{"formula": "wurtzite GaN", "case": "Zn-for-Ga substitution adjacent to a Mn-for-Ga substitution, charge 0, spin 3/2, about Cs symmetry, nucleus: Ga with 4 N at 1.94 to 1.95 Å, 3.22 Å from the atom with the most spin, mean of 2 alike", "xc": "PBEsol on HSE06 geometries", "remark": "the isotropic part lacks core polarization", "A_iso(⁶⁹Ga) [MHz]": 25.5, "b(⁶⁹Ga) (axial hf term, A∥ = a + 2b) [MHz]": 1.89}
{"formula": "monoclinic Ga2O3", "case": "Zn-for-Ga substitution adjacent to a Sn-for-Ga substitution, charge +1, spin 1/2, on the Ga site with 4 O at a mean 1.84 Å and the Ga site with 6 O at a mean 2.00 Å, about Cs symmetry, nucleus: Ga with 6 O at 1.92 to 2.08 Å, 2.05 Å from the atom with the most spin, mean of 2 alike", "xc": "PBEsol on HSE06 geometries", "remark": "the isotropic part lacks core polarization", "A_iso(⁶⁹Ga) [MHz]": -49.3, "b(⁶⁹Ga) (axial hf term, A∥ = a + 2b) [MHz]": -0.61}
{"formula": "zinc-blende GaAs", "sg": "F-43m", "case": "O-for-As substitution adjacent to a B-for-Ga substitution, charge 0, spin 1/2, about C3v symmetry, nucleus: Ga with 4 As at 2.44 to 2.49 Å, 3.9 Å from the atom with the most spin, mean of 6 alike", "xc": "HSE", "remark": "this charge is never the stable one; the isotropic part lacks core polarization", "A_iso(⁶⁹Ga) [MHz]": 48.5, "b(⁶⁹Ga) (axial hf term, A∥ = a + 2b) [MHz]": 1.51}
{"formula": "InGaZnO4", "sg": "P2/m", "case": "Sn on Ga's site next to Zn on Ga's site, Ga and Zn ordered in rows, charge +1, spin 1/2, about C1 symmetry, nucleus: Ga with 5 O at 1.85 to 2.15 Å, 1.94 Å from the atom with the most spin", "xc": "HSE", "remark": "the isotropic part lacks core polarization", "A_iso(⁶⁹Ga) [MHz]": -70.8, "b(⁶⁹Ga) (axial hf term, A∥ = a + 2b) [MHz]": -0.99}
{"formula": "cubic GaP", "case": "P vacancy adjacent to a Si-for-Ga substitution, charge +1, spin 1/2, about Cs symmetry, nucleus: Ga with 4 P at 2.35 to 2.39 Å, 3.91 Å from the atom with the most spin, mean of 2 alike", "xc": "r2SCAN on HSE06 geometries", "remark": "this charge is never the stable one; the isotropic part lacks core polarization; in a test radical the isotropic part was over 25% off the all-electron value", "A_iso(⁶⁹Ga) [MHz]": 84.6, "b(⁶⁹Ga) (axial hf term, A∥ = a + 2b) [MHz]": 7.51}
{"formula": "m-ZrO2", "case": "N-for-O substitution adjacent to a Ga-for-Zr substitution, charge -1, spin 1/2, on the O site with 3 Zr at a mean 2.09 Å, about C1 symmetry, nucleus: Ga with 5 O at 1.93 to 2.16 Å and 1 N at 1.98 Å, part of the defect, 1.98 Å from the atom with the most spin", "xc": "HSE", "remark": "this charge is never the stable one; the isotropic part lacks core polarization", "A_iso(⁶⁹Ga) [MHz]": -153, "b(⁶⁹Ga) (axial hf term, A∥ = a + 2b) [MHz]": 1.88}
{"formula": "alpha-Al2O3", "case": "O vacancy adjacent to a Ga-for-Al substitution, charge +1, spin 1/2, about C1 symmetry, nucleus: Ga with 5 O at 1.90 to 2.06 Å, part of the defect and with the most spin", "xc": "HSE", "remark": "this charge is never the stable one; the isotropic part lacks core polarization", "A_iso(⁶⁹Ga) [MHz]": 1277, "b(⁶⁹Ga) (axial hf term, A∥ = a + 2b) [MHz]": 56.2}